Calculations on a Zn atom (bonded to 4 O; 3.12 Å from the defect) at interstitial H (charge +1; as a hydroxyl; nearest metals Ga at 2.4 Å, Ga at 2.6 Å, Zn at 2.6 Å, Zn at 2.9 Å and Ga at 3.0 Å) in low-density non-crystalline InGaZnO₄ (mass density 5.53 g/cm³) with LAK on r²SCAN geometries (remark: such values missed their lab check; a learned potential made the glass) yield a quadrupole coupling C_Q of ⁶⁷Zn of 35.6 MHz.